Calculated properties

Compound	System	Theory	Remark	E_f + Em (lowest formation energy, long-range migration barrier), q = +1 [eV]
H_i in a-In-Ga-Zn-O (In:Ga:Zn = 10:1:1)	177-atom sample no. 7, Fermi level at the conduction band minimum, against ½H2	HISS	a learned potential made the glass; the activation energy is too high, to judge by measurements	0.07
H_i in a-In-Ga-Zn-O (In:Ga:Zn = 3:1:1)	168-atom sample no. 6, Fermi level at the conduction band minimum, against ½H2	r²SCAN	a learned potential made the glass; the activation energy is too high, to judge by measurements	-0.05